substitutional Rh on one Si site 1.9 Å below the Si-terminated TaSi$_{2}$(10-12) surface by BEEF-vdW on rescaled rev-vdW-DF2 geometries (remark: the same calculation in rev-vdW-DF2 missed its lab check on pure metals) -> energy to replace one silicon atom with rhodium using the elemental solids as reservoirs 0.75 eV, energy of segregation from the corresponding site 4.2 Å deep to this site (negative if favorable) -0.42 eV
single Ga_Ni substitutional defect in the first atomic layer of ferromagnetic Ni(100) by RPBE on rescaled rev-vdW-DF2 geometries (remark: the same calculation in rev-vdW-DF2 missed its lab check on pure metals) -> reaction energy for substituting Ga for Ni, consuming GaH$_{3}$(g) and releasing 3/2 H$_{2}$(g) and ferromagnetic Ni(s) -2.61 eV, energy of segregation from the corresponding site 5.2 Å deep to this site (negative if favorable) -0.51 eV
Zn in place of one Ti atom 2.2 Å below the TiN(100) surface by rev-vdW-DF2 (remark: this method missed its lab check on pure metals) -> energy to replace one titanium atom with zinc using the elemental solids as reservoirs 4.13 eV, energy of segregation from the corresponding site 4.2 Å deep to this site (negative if favorable) -0.10 eV
single tin atom in place of Si in the top plane of the Si/Ti-terminated C54 TiSi$_{2}$ (131) surface, axes a < b < c by r2SCAN+rVV10 on rescaled rev-vdW-DF2 geometries (remark: the same calculation in rev-vdW-DF2 missed its lab check on pure metals) -> E$_{f}$(Sn_Si) with μ_Sn from solid α-Sn and μ_Si from solid Si -0.09 eV, energy of segregation from the corresponding site 4.6 Å deep to this site (negative if favorable) -1.44 eV
Rh_Co defect 1.9 Å beneath the Co/Si-terminated (110) surface of CoSi$_{2}$ by RPBE on rescaled rev-vdW-DF2 geometries (remark: the same calculation in rev-vdW-DF2 missed its lab check on pure metals) -> Rh-on-Co substitutional formation energy E$_{form}$ with chemical potentials from the elemental solids (Co ferromagnetic) 0.01 eV, energy of segregation from the corresponding site 3.8 Å deep to this site (negative if favorable) 0.07 eV
substitutional Pd at a lattice site 0.8 Å below the stepped Ru(10-15) surface by BEEF-vdW on rescaled rev-vdW-DF2 geometries (remark: the same calculation in rev-vdW-DF2 missed its lab check on pure metals) -> energy to replace one ruthenium atom with palladium using the elemental solids as reservoirs -0.10 eV, energy of segregation from the corresponding site 3.9 Å deep to this site (negative if favorable) -0.65 eV
Zr in place of one Ti atom 5.1 Å below the Si/Ti-terminated TiSi(210) surface, axes b < c < a by BEEF-vdW on rescaled rev-vdW-DF2 geometries (remark: the same calculation in rev-vdW-DF2 missed its lab check on pure metals) -> energy to replace one titanium atom with zirconium using the elemental solids as reservoirs -0.03 eV
Hf in place of one Mo atom 0.1 Å below the Mo/Si-terminated tetragonal MoSi2(110) surface by BEEF-vdW on rescaled rev-vdW-DF2 geometries (remark: the same calculation in rev-vdW-DF2 missed its lab check on pure metals) -> energy to replace one molybdenum atom with hafnium using the elemental solids as reservoirs -0.13 eV, energy of segregation from the corresponding site 4.6 Å deep to this site (negative if favorable) -1.21 eV